First-principles data

Ag3CuCs4O4 (Fmm2) | MACE-MPA-0 (machine-learned potential) | shear modulus (Hill average) 7.27 GPa | Young's modulus (Hill average) 19.77 GPa | highest zone-centre vibration of the computed cell 566.8 cm⁻¹ | energy of mixing from CsAgO and CsCuO in the I4/mmm structure -1.540 meV/atom | Poisson's ratio (Hill average) 0.360 | longitudinal speed of sound in a polycrystal 2.597 km/s
BiGd2O2(100) surface (I4/mmm), thickness t = 7.7 Å | HSE06 hybrid DFT (remark: doubtful: it includes the strain energy of another functional's geometry) | surface energy 1.0 J/m2